First-principles data

formula  symmetry  functional  E_f [eV/atom]
ILiMgTe  P3m1, No. 156  mBEEF  -1.16
Ag2Zr2Zn  I4/mmm  GGA-PBEsol  -0.14
Zr4InN2S  P-6m2  LDA  -1.69
Ge5O12Si  P1, No. 1  MACE-MPA-0 (machine-learned potential)  -1.98
Ca2O7SrZr2  I4/mmm, No. 139  BEEF-vdW  -3.25
Ca4Cd  I4/m, No. 87  LDA  -0.15
N2Nb4SSn  P-6m2, No. 187  r²SCAN  -0.84
Cu2In2Sb  P-3m1  r2SCAN+rVV10  0.10